Formula; System; Method; Remark; Result
SiH3N(C(CH3)(NCH3))(CH3)* → Me-amd* + SiH3* on the Ru(10-15) surface; Me-amd: N,N'-dimethylacetamidinate; r²SCAN+rVV10//rev-vdW-DF2; not checked against measurements; reaction energy (each species adsorbed separately) -0.14 eV
otherwise unpassivated AlN(10-10) surface; "reaction In(CH3)3(g) + NH2* → NH(In(CH3)2)* + CH4(g) (exchange with a surface group; the two bonds swap partners) at a surface Al atom, H on an adjacent N, 1.23 nm² surface cell"; rev-vdW-DF2//r²SCAN+rVV10; "not checked against measurements; other bonds change too; the reference surface relaxed to a lower form; the surface rearranged as it relaxed"; "reaction energy (from the separated reactants to the separated products) -1.48 eV; reaction energy (from the separated reactants to the adsorbed products, before desorption) -1.71 eV; desorption energy of the gaseous product 0.22 eV"
amorphous TiO2 with 4.1 OH per nm²; "reaction O-[C6H11]* + HfCl4 → O-HfCl3* + [C6H11]Cl at a full inhibitor layer of 3-hexyne (bound by hexyne + H* → C6H11*; 2.7 per nm²), 1.46 nm² cell"; r²SCAN+rVV10; "not checked against measurements; one patch of a glass that a learned potential made"; "reaction energy (from the separated reactants to the adsorbed products) -1.10 eV; reaction energy (from the separated reactants to the separated products) -0.42 eV"
decomposition of adsorbed CH3CH to adsorbed CH3 and adsorbed CH on N/Ti-terminated TiN(100); -; r²SCAN+rVV10//rev-vdW-DF2; not checked against measurements; reaction energy (each species adsorbed separately) 0.47 eV
O-precovered Mo(110) (θ = 0.5 ML, threefold hollows, 2×1 structure); reaction HfCl4 → HfCl3* + Cl*, slab cell with a surface area of 1.12 nm²; r²SCAN+rVV10; not checked against measurements; reaction energy (from the separated reactants to the adsorbed products) -2.81 eV
Si3N4 (amorphous, surface NH2: 4.3 nm⁻², surface NH: 4.3 nm⁻²); etch step (*N)3Si(NH2) + HF(g) + H2O(g) → (*N)3SiF + H2O(g) + NH3(g) (HF replacing NH2, with H2O as the proton's relay), Si center with Si-N distances of 1.73, 1.73, 1.79 and 1.79 Å before reaction, 1.73 Å bond cleaved, 1.16 nm² simulation cell; rev-vdW-DF2//r²SCAN+rVV10; "not checked against measurements; its edge-sharing tetrahedra may be unusually reactive; one patch of a glass that a learned potential made; one site of one small amorphous model; the surface is metastable, as it has a lower form"; "reaction energy (from the separated reactants to the separated products) -1.00 eV; reaction energy (from the separated reactants to the adsorbed products, before desorption) -1.95 eV; desorption energy of both gaseous products 0.95 eV"
CH3CH* → CH3* + CH* step on the Si-terminated PtSi(011) surface, indexed with b < a < c; -; r²SCAN+rVV10//rev-vdW-DF2; "not checked against measurements; the surface itself rearranges"; reaction energy (each species adsorbed separately) -0.18 eV
non-crystalline InGaZnO4; reaction Ga-O + HF → Ga-F + H-O of one molecule with one Ga-O bond, single site chosen for a low-energy product: bond length 1.89 Å, Ga under attack bound to 5 O, departing O bound to 2 Ga and 1 Zn with angles of 96° and 149° to that bond; PBE0-D3(BJ) on r²SCAN+rVV10 geometries; "the same calculation in r2SCAN+rVV10 missed its lab check on reaction energies; a learned potential made the glass; other bonds change too; the search is unsure in glasses with a metal; the molecule falls apart with no barrier; the attacked bond doesn't fully break"; reaction energy (from the free gas and the empty glass, negative if favourable) -1.34 eV